At the DFT-r2SCAN level, Hf1 P4 Sc1 Zr2 (space group No. 10) shows a wavelength (dip in reflectance) of 600 nm and a reflectance (dip in reflectance) of 34 %.

According to DFT-r2SCAN, P4 Pt2 Sr3 (space group No. 12) has an interband ε2 (3 eV) of 8.9 and an interband ε2 (5 eV) of 5.7.

At the r²SCAN+rVV10 level, Cr4 Mn1 Te8 Zn1 (space group No. 216) shows a bulk modulus of 59 GPa.

At the DFT-r2SCAN level, La1 S3 Tb1 (space group No. 62) shows a hole mass (along a) of 0.84 m_e, a hole mass (along b) of 1.0 m_e and a hole mass (along c) of 1.3 m_e.